Calculated properties

Crystal & Space group & Functional & Result \\
\hline
SrCo2As2 & I4/mmm & DFT-r2SCAN & magnitude of the Co quadrupole coupling constant 15.3 MHz; Co NQR frequency ν$_{NQR}$ (highest line) 3.01 MHz; main component V$_{zz}$ of the EFG tensor at As 2.32 ×10²¹ V/m²; η$_Q$(As) 0.31; magnitude of the As quadrupole coupling constant 17.4 MHz; As NQR frequency ν$_{NQR}$ (highest line) 8.86 MHz \\
Sr2ZnPtO6 & C2/m & DFT-r2SCAN & magnitude of the Zn quadrupole coupling constant 2.11 MHz; Zn NQR frequency ν$_{NQR}$ (highest line) 0.572 MHz \\
Ru$_2$GeAs & Pmc2$_1$ & DFT-r2SCAN & magnitude of the As quadrupole coupling constant 84.2 MHz; As NQR frequency ν$_{NQR}$ (highest line) 44.1 MHz \\
BiIn$_2$Pt$_9$ & P4/mmm & DFT-r2SCAN & magnitude of the Bi quadrupole coupling constant 72.3 MHz; Bi NQR frequency ν$_{NQR}$ (highest line) 12.0 MHz \\